{"compound": "wurtzite GaN", "system": "S substitutional on N", "lab value": "GaN (P63mc): defect level below the conduction band 48 meV (for S, donor, ion-implanted)", "method": "HSE06", "remark": "further charges may be stable", "transition level above valence band (+1/0) [eV]": 3.17}
{"compound": "AgNb(PO4)2", "space_group": "C2/m", "system": "W on Nb's site", "method": "r2SCAN with HSE06 band edges", "transition level above valence band (+1/0) [eV]": 1.90, "transition level below conduction band (+1/0) [eV]": 1.10, "transition level above valence band (0/-1) [eV]": 2.84, "transition level below conduction band (0/-1) [eV]": 0.15}
{"compound": "HfSiO₄", "space_group": "I4₁/amd, No. 141", "system": "N interstitial", "method": "r2SCAN with HSE06 band edges", "transition level above valence band (+5/+4) [eV]": 0.25, "transition level above valence band (+4/+3) [eV]": 0.38}
{"compound": "amorphous HfO2", "system": "Pd on Hf's site, mean over sites", "method": "r2SCAN", "remark": "the same calculation in HSE06 failed its lab check; a learned potential made the glass", "transition level above valence band (-1/-2) [eV]": 1.36, "transition level above valence band (-2/-3) [eV]": 2.72, "transition level above valence band (-3/-4) [eV]": 2.87}